{"formula": "B substituting for Si at the coincidence interface of C54 TiSi2(001) with N-terminated wurtzite AlN(000-1)", "case": "most stable site, one solute atom per 0.79 nm², matched at 4:9 surface cells, rotated by 0.1°, AlN strained by 2.5% and 1.9%, with a the shortest axis and c the longest", "xc": "r²SCAN", "remark": "an idealized interface, with no sites tried inside the AlN; a lower, rearranged form isn't counted", "smallest B-Si spacing around the B solute [Å]": 1.98, "smallest B-Ti spacing around the B solute [Å]": 2.51, "Bader charge of solute B [e]": -2.17, "Voronoi cell volume of the B solute [Å^3]": 13.0}